First-principles data

Task: estimate the r2SCAN meta-GGA result for PdPtSb<sub>2</sub> (palladium platinum antimonide) in No. 164.
Answer: width of hyperbolic range 0.00 eV and mean interband ε2 from 800 to 2500 nm 38